Calculated properties

TaMnSi2 (Immm) / r2SCAN meta-GGA / density of states at the Fermi level 0.36 per eV per atom
PbInSeI (R3m, #160) / r2SCAN + spin-orbit coupling / valence-band spin splitting 0.00 meV / valence-band spin-splitting constant 0.23 eV Å / conduction-band spin splitting 340 meV / spin-splitting coefficient αCB 2.2 eV Å
WFe3 (Immm) / r2SCAN meta-GGA / average Bader charge of W 0.19 e / average Bader charge of Fe -0.06 e
Nb14RuIr (Cmmm, #65) / r2SCAN meta-GGA / average atomic basin volume of niobium from Bader analysis 16.8 Å^3 / average atomic basin volume of ruthenium from Bader analysis 19.9 Å^3 / average atomic basin volume of iridium from Bader analysis 22.5 Å^3
LiTlAgCl3 (P21/m, #11) / r2SCAN+rVV10 shifted to the HSE06 gap / E_onset (direct absorption, α = 1/μm) 4.19 eV / calculated absorption onset energy minus bandgap 0.09 eV / E_onset (direct absorption, α = 10/μm) 4.45 eV / direct absorption coefficient at 589 nm 0.00 per μm / theoretical maximum power conversion efficiency of a 0.5 μm thick solar cell from direct absorption 0.0 %
ScTi3Rh12 (P4/mmm, #123) / r2SCAN meta-GGA / ħω_p 5.25 eV / root-mean-square Fermi velocity 3.96 ×10⁵ m/s / product of resistivity and mean free path 8.16 ×10⁻¹⁶ Ω m² / min. plasma freq. 4.75 eV / maximum Drude plasma frequency 5.48 eV / electrical resistivity times electron mean free path (ρ·λ) for transport along the best axis 7.52 ×10⁻¹⁶ Ω m²
Sr2Au2Bi (Cmmm, #65) / r2SCAN+rVV10 / Au–Au nearest-neighbor distance 2.78 angstrom / minimum Au–Bi interatomic distance 3.09 angstrom / minimum Sr–Au interatomic distance 3.25 angstrom
TlHoTe2 (R-3m) / r2SCAN+rVV10 / per-atom electron population of the occupied Te(5p) states 4.5 / tellurium 5p band centre (filled states only, valence band top at zero) -2.83 eV
SrPd4SnP2 (P4/mmm) / r2SCAN meta-GGA / optical absorption per unit volume of a small spherical particle in water between 400 and 700 nm 25 μm²/μm³ / optical absorption per unit volume of a small spherical particle in water between 700 and 1350 nm 7.2 μm²/μm³
NbW (Cmmm, #65) / r2SCAN meta-GGA / bulk modulus B0 244 GPa
Cu2RhSeS2 (C2/m, #12) / r2SCAN meta-GGA / imaginary part of the interband dielectric function at 3 eV 8.0 / imaginary part of the interband dielectric function at 5 eV 5.2
Ca2Pd5Zn5 (Pmmm) / r2SCAN meta-GGA / imaginary part of the interband dielectric function at 3 eV 7.5 / imaginary part of the interband dielectric function at 5 eV 4.5